Compound, System, Functional, Remark, Result
CH2NC adsorbed on the Mo (111) facet, -, r2SCAN+rVV10//rev-vdW-DF2, the same calculation in rev-vdW-DF2 missed its lab check, "formation energy (against CH4(g), NH3(g) and H2(g)) 2.19 eV"
"hydroxylated monoclinic HfO2(-111), with 2.3 terminal OH and 2.3 bridging OH per nm²", "band of the Hf-O stretch of OH bonded to Hf (mixed with the motion of the slab's own bonds; one mode per cell) at the reacting site before the step O-H* + HfBr4 → O-HfBr3* + HBr, 1.3 nm² cell", r2SCAN+rVV10, "less sure, as it couples to atoms that were held", share of the named motion in the band 41 %
α-cristobalite SiO2(101) slab with single (Q3) silanols at a coverage of 4.9 nm⁻², "surface O atom (bonded to H and Si, and to Hf of the adsorbate; 0.1 Å above the adsorbate-free surface's top heavy atom) beside the adsorbed product of the step O-Hf(NEtMe)2(OH)* + H2O → O-Hf(NEtMe)(OH)2* + HNEtMe (earlier: Hf(NEtMe)4 binds at O-H and loses NEtMe as HNEtMe, then H2O replaces the grafted group's NEtMe with OH, releasing HNEtMe), adsorbed at a surface density of 0.61 × 10¹⁴ per cm²", r2SCAN on r2SCAN+rVV10 geometries, the product may have lower forms, "Bader charge of O (ground state) -1.45 e; Bader charge of O (with the core hole, counting its charge) -1.02 e"
"InGaZnO4 (amorphous, bare surface)", "surface In atom (bonded to 4 O, and to N of the adsorbate; 1.0 Å below the adsorbate-free surface's top heavy atom) beside intact adsorbed In(NMe2)3, adsorbed at a surface density of 0.86 × 10¹⁴ per cm²", r2SCAN on r2SCAN+rVV10 geometries, "one small patch, and a learned potential made the glass", "Bader charge of In (ground state) 1.83 e; Bader charge of In (with the core hole, counting its charge) 2.24 e"